triclinic Tl2SiSe3 (P-1), neutral Se monovacancy (site 2 of 3), 36-atom host supercell, chemical potentials taken from the elemental phases / PBEsol / formation energy 1.84 eV
monoclinic Ni7IrGeSi7 (Pm) / MACE-MPA-0 (machine-learned potential) / bulk elastic modulus 162 GPa
monoclinic Ti6P2O (C2/m) / r2SCAN / average distance between P and its 8 nearest neighbours 2.519 Å
tetragonal calcium bismuth sulfide (Ca8Bi5S) (I-4) / vdW-DF3-opt2 / DOS within ~0.4 eV of EF 0.430 states/eV per atom
triclinic Sr-Pt-Sn compound Sr3PtSn3 (P-1), Sb substitutional on Sn (next to 1 Pt and 1 Sn), on 1 of 12 sublattice sites / PET-MAD-S 1.6 (machine-learned potential) / substitution energy -0.76 eV
AgIn2 (Fm-3m), neutral In vacancy, 24-atom cell / HISS / DOS within ~0.4 eV of EF 0.311 states/eV per atom
CsAgCl2 (Cmcm), (001) surface, 8.3 Å film / r2SCAN / ionisation energy 5.64 eV
cubic francium iron fluoride (Fr3FeF6) (Fm-3m), (110) surface, 10.1 Å slab / sX-LDA / computed energy gap 6.42 eV